Calculated properties

Within ωB97M-V//ωB97X-D3(BJ), the gas-phase ion-pair formation e⁻ + SbMe2(OSiMe3) → SbMe2⁺ + OSiMe3⁻ + e⁻ (remark: not checked against measurements) is found to have a reaction threshold energy from thermochemistry at 0 K of 8.27 eV.